{"compound": "PbGe3Si", "space_group": "Imm2", "system": "+3% uniaxial strain along [010]", "method": "DFT (PBEsol)", "remark": "without LO-TO splitting", "ω_max(Γ) [cm-1]": 422}
{"compound": "SrHfO3", "space_group": "R-3, rhombohedral", "method": "DFT-LDA", "atomic volume [Å3/atom]": 14.1}